First-principles data

1. bare Ru(0001) versus β-Si3N4(0001) with 6.0 Cl and 6.0 NH per nm², initial uptake of tricarbonyl(2,3-dimethylbutadiene)ruthenium with no inhibitor, precursor pressure of 10 Pa: transition-state theory on optB88-vdW//r2SCAN+rVV10 (no better than guessing on published processes) (remark: r2SCAN+rVV10 missed its lab check on sticking probabilities; first steps on ideal surfaces, not a film's selectivity; this approach missed its lab check on selectivity; uptake on Ru(0001) may be too high) log10 of the adsorption rate ratio Ru(0001)/chlorinated Si₃N₄ at 150 °C 16.5, log10 of the adsorption rate ratio Ru(0001)/chlorinated Si₃N₄ at 250 °C 14.2, log10 of the adsorption rate ratio Ru(0001)/chlorinated Si₃N₄ at 350 °C 12.6